First-principles data

With SCAN, we obtain for Ba<sub>2</sub>AuTlO<sub>4</sub> in No. 123 a reflectance at 589 nm of 16.41 %, a refractive index at 589 nm of 2.359, an extinction coefficient at 589 nm of 0.080, a refractive index at 193 nm of 1.696 and an extinction coefficient at 193 nm of 0.962.
Calculations on potassium peroxydicarbonate (KCO<sub>3</sub>) in No. 167 with r²SCAN yield a reflectance at 589 nm of 41.75 %, a refractive index at 589 nm of 0.360, an extinction coefficient at 589 nm of 0.790, a refractive index at 193 nm of 1.434 and an extinction coefficient at 193 nm of 0.001. Experimentally, KCO3 (P21/c) has a refractive index of 1.388 (single crystal, least principal value, immersion).
With HSE06+BSE, we obtain for LiMg<sub>2</sub>NS in No. 123 a reflectance at 589 nm of 20.49 % and a refractive index at 589 nm of 2.654.
Calculations on IrAl in No. 123 with GGA-PBEsol yield a reflectance at 589 nm of 45.67 %, a refractive index at 589 nm of 2.905 and an extinction coefficient at 589 nm of 2.478.
Calculations on VPt2Al in Fm-3m with r²SCAN (remark: doubtful: two programs disagree under PBEsol) yield a reflectance at 589 nm of 49.34 %, an extinction coefficient at 589 nm of 2.481 and a refractive index at 193 nm of 1.476.
With OFR2, we obtain for RuAl in P4/mmm a reflectance at 589 nm of 26.91 %, a refractive index at 589 nm of 1.490, an extinction coefficient at 589 nm of 1.398, a refractive index at 193 nm of 2.769 and an extinction coefficient at 193 nm of 0.997.
With GGA-PBEsol, we obtain for NaO in P42/mnm a reflectance at 589 nm of 6.694 %, a refractive index at 589 nm of 1.698, an extinction coefficient at 589 nm of 0.007, a refractive index at 193 nm of 1.708 and an extinction coefficient at 193 nm of 0.496.
With OFR2, we obtain for Heusler VNi<sub>2</sub>Al a reflectance at 589 nm of 53.57 %, a refractive index at 589 nm of 5.008, an extinction coefficient at 589 nm of 2.655, a refractive index at 193 nm of 1.774 and an extinction coefficient at 193 nm of 1.907.
Calculations on YSeCl in No. 216 with G0W0+BSE yield a reflectance at 589 nm of 18.82 % and a refractive index at 589 nm of 2.533.
With GGA-PBEsol, we obtain for Na<sub>2</sub>PbOTe in No. 123 (at the lattice parameters of Na<sub>2</sub>CdOTe) a reflectance at 589 nm of 37.66 %, an extinction coefficient at 589 nm of 1.552 and a refractive index at 193 nm of 1.602.
With r2SCANh, we obtain for CaSn<sub>2</sub>S<sub>3</sub> in No. 139 a reflectance at 589 nm of 43.70 %, a refractive index at 589 nm of 4.397, an extinction coefficient at 589 nm of 1.455, a refractive index at 193 nm of 1.777 and an extinction coefficient at 193 nm of 1.910.
Calculations on SnZnSe<sub>2</sub> in No. 59 with r²SCAN yield a reflectance at 589 nm of 45.60 %, a refractive index at 589 nm of 4.047, a refractive index at 193 nm of 1.797 and an extinction coefficient at 193 nm of 1.804.